Computed values

Q: What does r2SCAN+rVV10 give for Ga substituting for Si in Sc5SiS4 (I4/m) (1 in 4)?
A: The density of electronic states g(E) within roughly 0.4 eV on either side of the Fermi level is 0.394 states/eV per atom.